formula, symmetry, method, volume per atom [Å3/atom]
LiHgB₃O₆, C2/m, HSE, 14.5